Task: estimate the r²SCAN+rVV10 shifted to the HSE06 gap result for C₈H₁₅AlN₄O₈P₂ (No. 2).
Answer: index of refraction at 589 nm along a principal axis tilted 39° from a 1.51, index of refraction at 30° to the b-axis for a wavelength of 589 nm 1.68 and index of refraction at 60° to the b-axis for a wavelength of 589 nm 1.69